First-principles data

Q: What does DFT (PBEsol) give for RuPtNiAl3 (#99) (remark: doubtful: it includes the strain energy of another functional's geometry)?
A: The ΔE_f is -0.78 eV atom⁻¹.

Task: estimate the DFT (PBE) result for RuCoNi2 (F-43m).
Answer: ΔE_f 0.23 eV atom⁻¹

Q: What does DFT (PBE) give for Hf2TiTaN4 (#10)?
A: The ΔE_f is -1.54 eV atom⁻¹.

Task: estimate the r2SCAN meta-GGA result for LiAlTaP3 (#40) (remark: doubtful: it relaxed to a cell whose proportions differ from the given one's by over 8%).
Answer: ΔE_f -0.43 eV atom⁻¹